First-principles data

| Crystal | Symmetry | Theory | Result |
|---|---|---|---|
| CaSc<sub>2</sub>O<sub>4</sub> | Fd-3m | HSE06 | electronic part of the relative permittivity (ε<sub>el</sub>) 3.50; index of refraction (n) 1.87; n<sub>max</sub> − n<sub>min</sub> 0.000; reflectivity below the band gap 0.092; clamped-ion polarisability 10.1 Å³ per formula unit |
| Cs<sub>3</sub>Bi<sub>2</sub>Br<sub>9</sub> perovskite | - | r²SCAN and r²SCAN+rVV10 | electronic part of the relative permittivity (ε<sub>el</sub>) 3.89; ionic permittivity 5.63; index of refraction (n) 1.97; n<sub>max</sub> − n<sub>min</sub> 0.005; reflectivity below the band gap 0.107; clamped-ion polarisability 62.0 Å³ per formula unit |
| Ba2SnS4 | P21/c | HSE06 | electronic part of the relative permittivity (ε<sub>el</sub>) 4.80; index of refraction (n) 2.19; n<sub>max</sub> − n<sub>min</sub> 0.042; reflectivity below the band gap 0.139; clamped-ion polarisability 26.8 Å³ per formula unit |
| AgCu<sub>2</sub>NbSe<sub>4</sub> | P-42m | r²SCAN and r²SCAN+rVV10 | electronic part of the relative permittivity (ε<sub>el</sub>) 6.59; ionic permittivity 0.33; index of refraction (n) 2.57; n<sub>max</sub> − n<sub>min</sub> 0.145; reflectivity below the band gap 0.193; clamped-ion polarisability 29.9 Å³ per formula unit |